Computed values

| Crystal | Space group | Theory | Remark | Enthalpy of formation [eV/atom] |
|---|---|---|---|---|
| HfRuNiAl | F-43m | mBEEF | - | -0.76 |
| GdTeCl | P4/nmm | DFT (r2SCAN) | - | -2.05 |
| ordered In₀.₂Ga₀.₈As₀.₈Sb₀.₂ | R3m | vdW-DF3-opt2 | doubtful: it includes the strain energy of another functional's geometry | -0.20 |
| Cu₂PtRhTe₈ | C2/m | DFT (LDA) | doubtful: it includes the strain energy of another functional's geometry | -0.20 |